{"compound": "m-HfO2 (111) slab in vacuum (P21/c, 5 cation layers)", "system": "5 H2O adsorbed on each surface per 49 Å² cell", "method": "PBEsol on r²SCAN+rVV10 geometries", "remark": "not checked against measurements; some molecules are loosely bound and turn easily; sensitive to the arrangement of H", "magnitude of the vacuum-level offset between the two faces [eV]": 0.01}
{"compound": "MoF3(a) → MoF2(a) + F(a) on the Mo(110) facet", "method": "optB88-vdW//rev-vdW-DF2", "remark": "this method puts whole depositions too far uphill", "ΔE of reaction with adsorbates at infinite separation [eV]": -0.47}